First-principles data

- quartz (silica) (space group P3_221), complex formed by carbon incorporated on the oxygen sublattice and carbon incorporated on the oxygen sublattice, charge -1, spin 1/2, about C1 symmetry, nucleus: Si with 3 O at 1.63 to 1.66 Å and 1 C at 1.81 Å, 1.81 Å from the atom with the most spin: DD-PBE0 on HSE06 geometries (remark: the isotropic part lacks core polarization) isotropic ²⁹Si hyperfine coupling a 19.6 MHz, axial ²⁹Si hyperfine coupling b (A∥ = a + 2b) -4.57 MHz
- β-silicon nitride, complex formed by aluminum incorporated on the silicon sublattice and oxygen in an interstitial position, charge 0, spin 1/2, about C1 symmetry, nucleus: Si with 4 N at 1.71 to 1.81 Å, 2.67 Å from the atom with the most spin: PBEsol on HSE06 geometries (remark: the isotropic part lacks core polarization) isotropic ²⁹Si hyperfine coupling a -25.5 MHz, axial ²⁹Si hyperfine coupling b (A∥ = a + 2b) -2.58 MHz
- c-silicon, chromium in an interstitial position, charge +1, spin 5/2, about Td symmetry, nucleus: Si with 4 Si at 2.35 to 2.42 Å and 1 Cr at 2.75 Å, 2.75 Å from the atom with the most spin, mean of 6 alike: PBEsol on HSE06 geometries (remark: the isotropic part lacks core polarization) isotropic ²⁹Si hyperfine coupling a 1.36 MHz, axial ²⁹Si hyperfine coupling b (A∥ = a + 2b) -1.65 MHz
- 4H-SiC (space group P63mc), Mn on Si's site, 4H polytype, charge -1, spin 2, on the quasi-cubic site of Si, about Cs symmetry, nucleus: Si with 4 C at 1.85 to 1.90 Å, 3.12 Å from the atom with the most spin, mean of 2 alike: DD-PBE0 on HSE06 geometries (remark: the isotropic part lacks core polarization) isotropic ²⁹Si hyperfine coupling a -9.37 MHz, axial ²⁹Si hyperfine coupling b (A∥ = a + 2b) -0.69 MHz
- tetragonal hafnium silicate (space group I4_1/amd), complex formed by the hafnium vacancy and hydrogen in an interstitial position, charge 0, spin 1/2, about C1 symmetry, nucleus: Si with 4 O at 1.60 to 1.70 Å, 1.7 Å from the atom with the most spin: DD-PBE0 on HSE06 geometries (remark: this charge is never the stable one; the isotropic part lacks core polarization) isotropic ²⁹Si hyperfine coupling a 32.6 MHz, axial ²⁹Si hyperfine coupling b (A∥ = a + 2b) -0.99 MHz